When ordered Sr<sub>0.5</sub>Ca<sub>0.5</sub>IrO<sub>3</sub> (C2/m, monoclinic) is calculated with optB86b-vdW (remark: doubtful: it includes the strain energy of another functional's geometry), the ΔE<sub>f</sub> is -1.89 eV per atom.

When ordered SrS<sub>0.8</sub>Se<sub>0.2</sub> (C2/m, monoclinic) is calculated with MACE-MPA-0 (machine-learned potential), the ΔE<sub>f</sub> is -2.13 eV per atom.

When V<sub>4</sub>AuAlGe<sub>2</sub> (P-6m2, hexagonal) is calculated with DFT-r2SCAN, the ΔE<sub>f</sub> is 0.02 eV per atom.

We ran DFT (LDA) on WPt3 (Pm-3n) (remark: doubtful: it includes the strain energy of another functional's geometry) and found that its ΔE<sub>f</sub> is -0.12 eV per atom.

When MnCuSi2 (P21) is calculated with DFT-PBEsol, the ΔE<sub>f</sub> is -0.32 eV per atom.

We ran BLYP on Li<sub>2</sub>MgGeS<sub>4</sub> (I-4, tetragonal) and found that its ΔE<sub>f</sub> is -1.15 eV per atom.

We ran DFT-PBEsol on CoCuAl<sub>2</sub> (Imm2, orthorhombic) and found that its ΔE<sub>f</sub> is -0.25 eV per atom.

When Ga5PAs3Sb (Imm2) is calculated with MS-PBEl, the ΔE<sub>f</sub> is -0.29 eV per atom.

We ran MS2 on Mg<sub>2</sub>ZnSnO<sub>4</sub> (C2/m, monoclinic) (remark: doubtful: it includes the strain energy of another functional's geometry) and found that its ΔE<sub>f</sub> is -1.75 eV per atom.

When BaZrHf2O7 (C2) is calculated with DFT-HSE06, the ΔE<sub>f</sub> is -3.47 eV per atom.

When Mg<sub>2</sub>NaAlTe<sub>4</sub> (I-42m, tetragonal) is calculated with WC (remark: doubtful: it includes the strain energy of another functional's geometry), the ΔE<sub>f</sub> is -0.71 eV per atom.

When Sc<sub>2</sub>Si<sub>2</sub>O<sub>7</sub> (P2<sub>1</sub>/c, monoclinic) is calculated with DFT-HSE06 (remark: doubtful: it includes the strain energy of another functional's geometry), the ΔE<sub>f</sub> is -3.37 eV per atom.

We ran DFT-r2SCAN on Ti<sub>6</sub>GaSn (Pmm2, orthorhombic) and found that its ΔE<sub>f</sub> is -0.33 eV per atom.

When ordered RhAl<sub>0.5</sub>In<sub>0.5</sub> (P-3m1, trigonal) is calculated with MACE-MPA-0 (machine-learned potential), the ΔE<sub>f</sub> is -0.73 eV per atom.

We ran DFT-r2SCAN on Sr<sub>2</sub>B<sub>2</sub>O<sub>5</sub> (Immm, orthorhombic) and found that its ΔE<sub>f</sub> is -2.97 eV per atom.

We ran DFT-PBEsol on TaMnGaC (P-6m2, hexagonal) and found that its ΔE<sub>f</sub> is -0.33 eV per atom.